Calculated properties

crystal  case  method  remark  result
TiN(111) with a full O overlayer on the next-layer N sites, a third of it H-terminated, carrying O-WCl4* from WCl5 + O-H* → O-WCl4* + HCl  reaction WCl4* + H2 → WHCl3* + HCl, 0.93 nm² supercell  optB88-vdW//r²SCAN+rVV10  not checked against measurements; a lower path may exist; the precursor's own reaction is doubtful  reaction barrier from the adsorbed state 1.03 eV; saddle-point energy relative to the isolated reactants 1.09 eV
Si0.5Ge0.5(100) with OH on each dimer's Si and H on its Ge, on alternate sides of the row  reaction Ge-H* + MoO2Cl2 → Ge-(MoO2Cl2·H)*, 1.22 nm² supercell  rev-vdW-DF2//r²SCAN+rVV10  r2SCAN+rVV10 missed its lab check on barriers; a lower, reacted state exists; one random arrangement of the alloy  reaction barrier from the adsorbed state 0.66 eV
Ru(0001) surface covered by disordered RuO2 with 3.8 OH/nm² (Ru native-oxide model)  reaction C4H9S* → C4H9* + S* at a full inhibitor layer of butanethiol (bound by BuSH + OH* → C4H9S* + H2O; 3.8 per nm²), 1.57 nm² supercell  optB88-vdW//r²SCAN+rVV10  r2SCAN+rVV10 missed its lab check on layers' densities and losses; its electronic state is in doubt; one patch of a glass that a learned potential made  activation barrier 1.42 eV
Si(100)-(2×1), with one Cl on each dimer atom  reaction Cl* + Si3H8 → SiH3* + SiH2(SiH3)Cl, 1.18 nm² cell  r²SCAN+rVV10  this method missed its lab check on barriers; a higher saddle may lie on the way; a lower path may exist; other bonds change too; the saddle covers only part of the step  reaction barrier from the adsorbed state 1.62 eV; saddle-point energy relative to the isolated reactants 1.32 eV
clean ruthenium (0001) surface  reaction MoO2(acac)2 → C10H13MoO6* + H* (by C-H scission; MoO2(acac)2 = bis(acetylacetonato)dioxomolybdenum), 1.57 nm² supercell  RPBE//r²SCAN+rVV10  r2SCAN+rVV10 missed its lab check on barriers; a bond of the adsorbed molecule is much longer than in the gas; a structure isn't fully relaxed  reaction barrier from the adsorbed state 0.18 eV
surface-chlorinated (-111)-oriented monoclinic HfO2 carrying 2.3 terminally bound and 6.9 bridge-bonded Cl per nm²  reaction Cl* + HfCp(NMe2)3 → NMe2* + Hf(C5H5)Cl(NMe2)2 (HfCp(NMe2)3 = (cyclopentadienyl)tris(dimethylamido)hafnium), 1.31 nm² supercell  optB88-vdW//r²SCAN+rVV10  r2SCAN+rVV10 missed its lab check on barriers; includes the strain of a crowded layer  reaction barrier from the adsorbed state 1.86 eV; saddle-point energy relative to the isolated reactants 0.92 eV
amorphous MoO3 with 4.1 OH per nm² (a model of molybdenum's native oxide)  reaction O-H* + Ru(PhEt)(Et-chd) → O-Ru(Et-chd)(PhEt·H)* (Ru(PhEt)(Et-chd) = (1-ethyl-1,4-cyclohexadiene)(ethylbenzene)ruthenium), 1.46 nm² cell  rev-vdW-DF2//r²SCAN+rVV10  r2SCAN+rVV10 missed its lab check on barriers; a higher saddle may lie on the way; a lower path may exist; one patch of a glass that a learned potential made  reaction barrier from the adsorbed state 1.60 eV; saddle-point energy relative to the isolated reactants -0.25 eV
bare Co(0001)  reaction RuCp2 → Ru(C5H5)* + C5H5* (RuCp2 = bis(cyclopentadienyl)ruthenium), 0.84 nm² cell  RPBE//r²SCAN+rVV10  r2SCAN+rVV10 missed its lab check on barriers; a higher saddle may lie on the way; crowded by its periodic images; the adsorbed molecule has a nearly broken bond  reaction barrier from the adsorbed state 0.75 eV
clean molybdenum (110) surface  reaction [C4H9O3P]H* + MoF6 → [C4H9O3P]MoF5* + HF at a full inhibitor layer of butylphosphonic acid (bound by BuPO3H2 → PC4H10O3* + ½ H2; 5.9 per nm²), 1.54 nm² supercell  optB88-vdW//r²SCAN+rVV10  not checked against measurements; from a constrained structure, not a true saddle; its electronic state is in doubt; the adsorbed precursor is ionized, so this holds only at about one per cell  reaction barrier from the adsorbed state 4.79 eV
amorphous InGaZnO4 with 6.9 OH per nm²  reaction [C6H5N]H* + Ru(EtCp)2 → [C6H5N]Ru(EtCp)* + EtCpH (Ru(EtCp)2 = bis(ethylcyclopentadienyl)ruthenium) at a full inhibitor layer of aniline (bound by aniline + OH* → C6H6N* + H2O; 4.3 per nm²), less one molecule per cell,, 1.16 nm² cell  rev-vdW-DF2//r²SCAN+rVV10  not checked against measurements; a higher saddle may lie on the way; crowded by its periodic images; one patch of a glass that a learned potential made; the slab has a lower form  reaction barrier from the adsorbed state 4.13 eV
bare NiAl(110)  reaction Ru(tmm)(CO)3 → Ru(tmm)(CO)2* + CO* (Ru(tmm)(CO)3 = tricarbonyl(trimethylenemethane)ruthenium), 0.92 nm² cell  RPBE//r²SCAN+rVV10  r2SCAN+rVV10 missed its lab check on barriers; a higher saddle may lie on the way; a lower path may exist; the adsorbed molecule has a nearly broken bond  reaction barrier from the adsorbed state 0.53 eV
bare (010) surface plane of NiSi (Pnma indexing, shortest cell edge along b)  reaction Hf(NEtMe)4 → HfC9H24N3* + C3H8N* (Hf(NEtMe)4 = tetrakis(ethylmethylamido)hafnium), 2.26 nm² supercell  RPBE//r²SCAN+rVV10  r2SCAN+rVV10 missed its lab check on barriers; the slab has a lower form  reaction barrier from the adsorbed state -0.05 eV; saddle-point energy relative to the isolated reactants 0.89 eV
clean platinum (111) surface  reaction C4H9S* → C4H8 + SH* at a full inhibitor layer of butanethiol (bound by BuSH → C4H9S* + ½ H2; 5.4 per nm²), 1.67 nm² supercell  r²SCAN+rVV10  this method missed its lab check on layers' densities and losses; a higher saddle may lie on the way; the reference surface relaxed to a lower form  activation barrier 1.73 eV
β-Si3N4(0001) with 6.0 OH and 6.0 NH per nm², carrying the product of O-H* + Ru(acac)2(CO)2 → O-Ru(acac)(CO)2* + Hacac  reaction Ru(acac)(CO)2* + H2 → RuH(CO)2* + Hacac, 1.50 nm² supercell  rev-vdW-DF2//r²SCAN+rVV10  not checked against measurements; the precursor's own reaction is doubtful; the slab has a lower form  reaction barrier from the adsorbed state 0.75 eV; saddle-point energy relative to the isolated reactants 0.42 eV; ΔEr for forming the adsorbed products from the non-interacting reactants -0.54 eV; reaction energy including product desorption, relative to the separated reactants 0.68 eV; energy cost of desorbing the volatile by-product 1.23 eV
clean tantalum (110) surface  reaction Ru(tmm)(CO)3 → C7H5O3Ru* + H* (by C-H scission; Ru(tmm)(CO)3 = tricarbonyl(trimethylenemethane)ruthenium), 1.23 nm² supercell  r²SCAN+rVV10  this method missed its lab check on barriers; the adsorbed molecule has a nearly broken bond  reaction barrier from the adsorbed state 0.55 eV
amorphous SiO2 with adsorbed O-Co(CO)2* (OH density 4.1 per nm²) from the reaction of CpCo(CO)2 with O-H* that releases cyclopentadiene  reaction Co(CO)2* + H2 → CoH(CO)2* + H* (with that H on an atom that held the fragment), 1.45 nm² supercell  HSE06-D3(BJ)//r²SCAN+rVV10  not checked against measurements; a higher saddle may lie on the way; a lower path may exist; one patch of a glass that a learned potential made; other bonds change too; the precursor's own reaction is doubtful; the slab has a lower form  reaction barrier from the adsorbed state 0.76 eV; saddle-point energy relative to the isolated reactants 0.71 eV
wurtzite CoO(0001) with 5.7 bridging OH per nm² (a model of cobalt's native oxide), carrying the product of MoOF4 → MoOF3* + F*  reaction MoOF3* + H2 → MoHF3(OH)*, 1.40 nm² supercell  optB88-vdW//r²SCAN+rVV10  not checked against measurements; the precursor's own reaction is doubtful; this method nearly closes the oxide's gap  reaction barrier from the adsorbed state 1.66 eV; saddle-point energy relative to the isolated reactants 1.55 eV; ΔEr for forming the adsorbed products from the non-interacting reactants 0.92 eV
bare tetragonal W2N(001) (β-Mo2N structure type)  reaction Ru(EtCp)2 → C14H17Ru* + H* (by C-H scission, with the H going to the surface's N; Ru(EtCp)2 = bis(ethylcyclopentadienyl)ruthenium), 1.46 nm² supercell  rev-vdW-DF2//r²SCAN+rVV10  r2SCAN+rVV10 missed its lab check on barriers; crowded by its periodic images; its electronic state is in doubt; the adsorbed molecule has a nearly broken bond; the slab has a lower form  reaction barrier from the adsorbed state 1.84 eV
amorphous Si2N2O slab bearing NH2 (1.7 nm⁻²), OH (3.4 nm⁻²) and NH (3.4 nm⁻²)  reaction O-H* + MoOCl4 → O-MoCl4(OH)*, 1.18 nm² supercell  optB88-vdW//r²SCAN+rVV10  r2SCAN+rVV10 missed its lab check on barriers; a lower path may exist; its edge-sharing tetrahedra may be unusually reactive; one patch of a glass that a learned potential made; the slab has a lower form  reaction barrier from the adsorbed state 1.12 eV; saddle-point energy relative to the isolated reactants -0.09 eV
bare cubic TaN(100), distorted  reaction MoO2Br2 → MoOBr2* + O*, 1.54 nm² cell  RPBE//r²SCAN+rVV10  r2SCAN+rVV10 missed its lab check on barriers; a higher saddle may lie on the way; its electronic state is in doubt; other bonds change too; the ideal slab's distortion is peculiar to this cell; the saddle may be that of another motion  reaction barrier from the adsorbed state 1.00 eV; saddle-point energy relative to the isolated reactants -2.98 eV
Cu2O(100) with 5.6 bridging OH per nm² (a model of copper's native oxide), carrying the product of O-H* + Ru(EtCp)(NC4H4) → O-Ru(EtCp)* + pyrrole  reaction Ru(EtCp)* + H2 → RuH* + EtCpH, 1.43 nm² supercell  r²SCAN+rVV10  not checked against measurements; a spin crossing wasn't calculated; the precursor's own reaction is doubtful  reaction barrier from the adsorbed state 0.93 eV; saddle-point energy relative to the isolated reactants 0.81 eV; maximum activation energy from any minimum along the reaction path 1.02 eV
bare amorphous Al2O3  reaction Ru(dmbd)(CO)3 → RuC9H10O3* (in which its C bonds to the surface's O; Ru(dmbd)(CO)3 = tricarbonyl(2,3-dimethylbutadiene)ruthenium), 1.11 nm² cell  ωB97M-V//r²SCAN+rVV10  r2SCAN+rVV10 missed its lab check on barriers; one patch of a glass that a learned potential made  reaction barrier from the adsorbed state 0.39 eV; saddle-point energy relative to the isolated reactants -0.76 eV
clean tungsten (110) surface  reaction MoOF4 → MoOF4* (between the inhibitors) at a full inhibitor layer of butanethiol (bound by BuSH → C4H9S* + ½ H2; 6.1 per nm²), less one molecule per cell,, 1.48 nm² supercell  optB88-vdW//r²SCAN+rVV10  not checked against measurements; the adsorbed precursor is ionized, so this holds only at about one per cell; the reference layer relaxed to a lower form; the top may be a constrained point on the way into the layer  reaction barrier from the adsorbed state 0.24 eV
hydroxylated m-ZrO2(-111) surface (4.5 bridging OH/nm²)  reaction Ru(acac)2(CO)2 → Ru(acac)2(CO)* + CO (Ru(acac)2(CO)2 = bis(acetylacetonato)dicarbonylruthenium), 1.33 nm² supercell  rev-vdW-DF2//r²SCAN+rVV10  r2SCAN+rVV10 missed its lab check on barriers; crowded by its periodic images; includes a rearrangement of the surface; the adsorbed molecule has a nearly broken bond  reaction barrier from the adsorbed state 2.63 eV
clean C54-TiSi2(001) surface  reaction C6H9* + H2 → hexyne + H* at a full inhibitor layer of 3-hexyne (bound by hexyne → C6H9* + H*; 2.6 per nm²), 1.57 nm² supercell  rev-vdW-DF2//r²SCAN+rVV10  r2SCAN+rVV10 missed its lab check on layers' densities and losses; the slab has a lower form  reaction barrier from the adsorbed state 0.60 eV; saddle-point energy relative to the isolated reactants 0.50 eV; maximum activation energy from any minimum along the reaction path 0.69 eV